First-principles data

[PET-OMat-S (machine-learned potential)] Ti3TaAl2N2 (P-3m1), 0% unlike-species pairs, P-3m1 ordering: ΔE_f = -1.1 eV atom⁻¹
[PET-OMat-S (machine-learned potential)] Cr2Fe (Fmmm): ΔE_f = 0.1 eV atom⁻¹
[mBEEF] Rh3CuAl2 (P3m1): ΔE_f = -0.5 eV atom⁻¹
[r2SCAN+D3(BJ)] Nb5Te2 (I4/mmm): ΔE_f = -0.3 eV atom⁻¹
[MACE-MPA-0 (machine-learned potential)] ordered Cd0.25Zn0.75Pt (I4/mmm): ΔE_f = -0.5 eV atom⁻¹
[DFT (PBEsol)] Pb3Si4C2Ge5 (R3m): ΔE_f = 0.6 eV atom⁻¹
[HSE06 hybrid DFT] RaSnCl6 (R-3): ΔE_f = -1.6 eV atom⁻¹
[r2SCAN meta-GGA] Ba2Sc2O5 (C2/m): ΔE_f = -3.4 eV atom⁻¹
[DFT (PBEsol)] Ba2GeSe4 (P21/m): ΔE_f = -1.4 eV atom⁻¹
[PET-OMAD-S (machine-learned potential)] Cs2ScBr5 (P4/mmm): ΔE_f = -1.9 eV atom⁻¹
[MACE-MPA-0 (machine-learned potential)] Hf3Fe4Sn (R-3m): ΔE_f = -0.2 eV atom⁻¹
[r2SCAN meta-GGA] Hf6ZnBi2 (P-62m): ΔE_f = -0.2 eV atom⁻¹
[PET-MAD-S 1.6 (machine-learned potential)] Cd2HgZnTe4 (Cm): ΔE_f = -0.5 eV atom⁻¹
[DFT (PBEsol)] MgTaRuCu (P4222): ΔE_f = -0.1 eV atom⁻¹
[PET-MAD-S 1.6 (machine-learned potential)] Mg4Pd3Au (R-3m): ΔE_f = -0.7 eV atom⁻¹
[r2SCAN meta-GGA] Zr5IrIn4 (P4/mmm): ΔE_f = -0.5 eV atom⁻¹